First-principles data

1. BaV6O11 [P63/mmc]: vdW-DF2 net magnetic moment μ 0.56 μ_B/atom